Simulation summary

- orthorhombic CaSc₂PdPt (No. 63): r2SCAN meta-GGA crystallographic density D_x 6.349 g/cc, average distance from each atom to its closest neighbor 2.817 Å, cell parameter a 6.240 Å, b-axis lattice constant 11.58 Å, length of lattice vector c 6.247 Å, mean Sc-site bond distance (CN = 8) 2.913 Å
- tetragonal YHfNb₂Ge₂ (No. 99): r2SCAN meta-GGA crystallographic density D_x 8.418 g/cc, average distance from each atom to its closest neighbor 2.804 Å, cell parameter a 3.925 Å, length of lattice vector c 7.664 Å, mean Hf-site bond distance (CN = 13) 3.215 Å
- orthorhombic AuCrO₂ (No. 63): DFT (PBEsol) crystallographic density D_x 10.08 g/cc, average distance from each atom to its closest neighbor 2.003 Å, cell parameter a 2.979 Å, b-axis lattice constant 5.014 Å, length of lattice vector c 12.40 Å, mean Au-site bond distance (CN = 2) 2.089 Å
- Ruddlesden-Popper strontium orthotitanate (No. 139): r2SCAN meta-GGA crystallographic density D_x 5.010 g/cc, average distance from each atom to its closest neighbor 2.109 Å, cell parameter a 3.889 Å, length of lattice vector c 12.59 Å, average distance d_avg from Ti to the 6 nearest atoms 1.959 Å; vs lab value: density 4.7 g/cm³, a = 3.886, c = 12.597 Å (K2NiF4 type)
- tetragonal Ca₂ZnWO₆ (No. 87): r2SCAN meta-GGA crystallographic density D_x 6.032 g/cc, average distance from each atom to its closest neighbor 2.025 Å, cell parameter a 5.456 Å, length of lattice vector c 7.869 Å, mean Ca-site bond distance (CN = 12) 2.764 Å
- tetragonal Cd₃IrAu₂ (No. 123): r2SCAN meta-GGA crystallographic density D_x 14.24 g/cc, average distance from each atom to its closest neighbor 2.862 Å, cell parameter a 3.055 Å, length of lattice vector c 11.54 Å, average distance from the Cd site to the atoms in its nearest-neighbour shell 2.979 Å
- monoclinic ZrWS₄ (No. 8): r2SCAN+D3(BJ) crystallographic density D_x 5.624 g/cc, average distance from each atom to its closest neighbor 2.442 Å, cell parameter a 12.37 Å, b-axis lattice constant 3.322 Å, length of lattice vector c 5.891 Å, angle β between the conventional lattice vectors a and c 100.2 degrees
- rhombohedral Mg₂Zn₅Te₇ (No. 160): r2SCAN meta-GGA crystallographic density D_x 5.015 g/cc, average distance from each atom to its closest neighbor 2.673 Å, cell parameter a 4.378 Å, length of lattice vector c 75.93 Å, mean Te-site bond distance (CN = 4) 2.692 Å